Computed values

the calcium magnesium oxide CaMg3O4 (Pm-3m, No. 221) was studied in GGA-PBE, where its energy of mixing from CaO and MgO in the Fm-3m structure equals 136.4 meV/atom.
Within PET-OMAD-S (machine-learned potential), CaMgO2 (P4/mmm) is found to have an energy of mixing from CaO and MgO in the Fm-3m structure of 142.9 meV/atom.